## orthorhombic TlCuZrS3 (Cmcm), conduction-band electrons
r2SCAN + SOC results
remark: The undoped crystal's own electrons and holes change the coefficient by 10 μV/K or more up to 10¹⁹ per cm³ at 900 K, and the second set's often at heavier doping and lower temperature too. Those values hang on the gap, and on giving electrons and holes the same relaxation time. r2SCAN usually makes a gap too narrow. HSE06 gives these bands a gap of 1.54 eV
peak τ-scaled power factor σS²/τ at 300 K: 18 ×10¹⁰ W/(m K² s)
peak τ-scaled power factor σS²/τ at 600 K: 36 ×10¹⁰ W/(m K² s)
peak τ-scaled power factor σS²/τ at 900 K: 51 ×10¹⁰ W/(m K² s)

## orthorhombic GeO (Pca21), hole carriers
HSE06 + SOC results
peak τ-scaled power factor σS²/τ at 300 K: 5.1 ×10¹⁰ W/(m K² s)
peak τ-scaled power factor σS²/τ at 600 K: 13 ×10¹⁰ W/(m K² s)
peak τ-scaled power factor σS²/τ at 900 K: 23 ×10¹⁰ W/(m K² s)